DFT results

HSE gives Hf(Zr)–La(Zr) in monoclinic O2Zr (charge 0, spin 1/2, about C1 symmetry, nucleus: Zr with 7 O at 2.03 to 2.33 Å, 3.9 Å from the atom with the most spin) (remark: a lower, rearranged state exists; the isotropic part is numerically unsure by about 3 MHz; the isotropic part lacks core polarization) an isotropic hyperfine parameter a for zirconium-91 of -5.05 MHz. DD-PBE0 on HSE06 geometries gives Al(Zr)–Y(Hf) in ordered Hf0.5Zr0.5O2 (Pc) (polar orthorhombic phase, Hf and Zr in alternate (001) planes, charge -1, spin 1/2, about C1 symmetry, nucleus: Zr with 7 O at 2.02 to 2.40 Å, 2.4 Å from the atom with the most spin) (remark: this charge is never the stable one; the isotropic part is numerically unsure by about 3 MHz; the isotropic part lacks core polarization) an isotropic hyperfine parameter a for zirconium-91 of 6.49 MHz.